First-principles data

DFT (r2SCAN) run on In₃PAsSb in Imm2, orthorhombic, (0 1 0)-oriented surface, film thickness 10.9 Å (remark: doubtful: it includes the strain energy of another functional's geometry) finished: surface energy = 0.5 J m⁻²
AM05 run on Cd2Zn3S5 in R3m, (11-20) surface, 7.8 Å film finished: surface energy = 0.4 J m⁻²
MACE-MPA-0 (machine-learned potential) run on Cu2InGaO4 in P-3m1, (10-10) surface, 10.9 Å film finished: surface energy = 0.5 J m⁻²
revPBE run on gold silver iodide (AuAgI₂) in R3m, rhombohedral, (11-20)-oriented surface, film thickness 4.6 Å (remark: doubtful: it includes the strain energy of another functional's geometry) finished: surface energy = 0.0 J m⁻²
PET-OMat-S (machine-learned potential) run on intermetallic TiCd in P4/nmm, tetragonal, (1 0 0)-oriented surface, film thickness 7.2 Å finished: surface energy = 1.3 J m⁻²
EAM (force field) run on intermetallic Ni₅CuAl₆ in Cmmm, orthorhombic, (0 1 0)-oriented surface, film thickness 6.1 Å finished: surface energy = 1.3 J m⁻²
DFT-LDA run on lithium zinc germanide (Li₂ZnGe) in F-43m, cubic, (1 1 0)-oriented surface, film thickness 6.5 Å finished: surface energy = 1.1 J m⁻²
DFT (r2SCAN) run on zirconium tantalum carbide (ZrTa₂C₃) in Immm, orthorhombic, (0 1 0)-oriented surface, film thickness 9.1 Å (remark: doubtful: it includes the strain energy of another functional's geometry) finished: surface energy = 1.6 J m⁻²
DFT (r2SCAN) run on hafnium vanadium nitride (HfVN₂) in P-6m2, hexagonal, (11-20)-oriented surface, film thickness 7.1 Å (remark: doubtful: it includes the strain energy of another functional's geometry) finished: surface energy = 1.6 J m⁻²
DFT (r2SCAN) run on potassium copper sulfide (KCu₃S₂) in C2/m, monoclinic, (1 0 0)-oriented surface, film thickness 6.6 Å (remark: doubtful: it includes the strain energy of another functional's geometry) finished: surface energy = 0.4 J m⁻²
DFT (PBEsol) run on α-cristobalite GeO₂ in P4₁2₁2, tetragonal, (0 0 1)-oriented surface, film thickness 18.0 Å finished: surface energy = 1.5 J m⁻²
PET-MAD-S 1.6 (machine-learned potential) run on intermetallic MgAl₇ in R-3m, rhombohedral, (11-20)-oriented surface, film thickness 4.3 Å finished: surface energy = 1.0 J m⁻²
DFT (PBE) run on TiRuNiAl in P4mm, (110) surface, 4.3 Å film finished: surface energy = 1.9 J m⁻²
DFT-LDA run on delta-Ni₂Al₃ in P-3m1, trigonal, (0001)-oriented surface, film thickness 9.7 Å (remark: doubtful: it includes the strain energy of another functional's geometry) finished: surface energy = 1.9 J m⁻²
SCAN run on intermetallic Li₃Bi in P6₃/mmc, hexagonal, (0001)-oriented surface, film thickness 12.7 Å (remark: doubtful: it includes the strain energy of another functional's geometry) finished: surface energy = 0.4 J m⁻²
PBE+SOC run on rock-salt InN in Fm-3m, (001) surface, 9.4 Å film (remark: doubtful: it includes the strain energy of another functional's geometry) finished: surface energy = 0.8 J m⁻²
DFT (PBE) run on GeTi₂O₆ in C2, monoclinic, (0 0 1)-oriented surface, film thickness 17.8 Å (remark: doubtful: it includes the strain energy of another functional's geometry) finished: surface energy = 1.4 J m⁻²
PET-OMAD-S (machine-learned potential) run on Ge₃C in P3m1, trigonal, (11-20)-oriented surface, film thickness 3.6 Å finished: surface energy = 0.5 J m⁻²
DFT (PBEsol) run on CoNi2Si6 in P-3m1, (11-20) surface, 3.8 Å film finished: surface energy = 1.6 J m⁻²
DFT (PBE) run on intermetallic CuNiAl in I4mm, tetragonal, (1 0 0)-oriented surface, film thickness 5.9 Å finished: surface energy = 1.8 J m⁻²
PET-MAD-S 1.6 (machine-learned potential) run on VNbC2 in R-3m, (10-10) surface, 3.5 Å film finished: surface energy = 2.8 J m⁻²
DFT (r2SCAN) run on Ag3Pt in Pm-3m, (111) surface, 9.3 Å film (remark: doubtful: it includes the strain energy of another functional's geometry) finished: surface energy = 1.1 J m⁻²
MACE-MPA-0 (machine-learned potential) run on TaN in P-62m, (10-10) surface, 10.6 Å film finished: surface energy = 2.7 J m⁻²
DFT (PBE) run on niobium molybdenum boride (NbMoB₄) in P6/mmm, hexagonal, (11-20)-oriented surface, film thickness 4.6 Å (remark: doubtful: it includes the strain energy of another functional's geometry) finished: surface energy = 2.4 J m⁻²
DFT (PBE) run on intermetallic PtAu in R-3m, rhombohedral, (10-10)-oriented surface, film thickness 4.1 Å (remark: doubtful: it includes the strain energy of another functional's geometry) finished: surface energy = 1.2 J m⁻²
EAM (force field) run on intermetallic MoNi₃ in Pmmn, orthorhombic, (1 0 0)-oriented surface, film thickness 4.2 Å finished: surface energy = 1.6 J m⁻²
DFT (PBE) run on ordered Ta₀.₅Nb₀.₅C in R-3m, rhombohedral, (0 1 0)-oriented surface, film thickness 4.7 Å (remark: doubtful: it includes the strain energy of another functional's geometry) finished: surface energy = 3.4 J m⁻²
DFT (PBEsol) run on lithium gallium selenide (LiGaSe₂) in I-42d, tetragonal, (1 1 0)-oriented surface, film thickness 8.3 Å finished: surface energy = 0.5 J m⁻²
DFT (r2SCAN) run on lautite (CuAsS), (1 0 0)-oriented surface, film thickness 11.2 Å (remark: doubtful: it includes the strain energy of another functional's geometry) finished: surface energy = 0.5 J m⁻²
SevenNet-0 (machine-learned potential) run on intermetallic Fe₂Pt₃Ni in P2/m, monoclinic, (0 0 1)-oriented surface, film thickness 6.6 Å finished: surface energy = 1.5 J m⁻²
DFT (PBE) run on scandium aluminum oxide (ScAlO₃) in R3c, rhombohedral, (11-20)-oriented surface, film thickness 7.5 Å (remark: doubtful: it includes the strain energy of another functional's geometry) finished: surface energy = 1.5 J m⁻²
PET-OMat-S (machine-learned potential) run on intermetallic Mn₂AuAl in Pmmm, orthorhombic, (1 1 0)-oriented surface, film thickness 9.0 Å finished: surface energy = 1.2 J m⁻²